Computed values

DFT-r2SCAN predicts that NaLi<sub>2</sub>PS<sub>4</sub> (space group I-42m) has a modulus of rigidity (G) of 14 GPa and an elastic modulus of 37 GPa. DFT-r2SCAN predicts that the (21-34) Sc<sub>3</sub>GaO<sub>6</sub> surface (space group R-3) has a surface energy γ of 1.44 J/m2.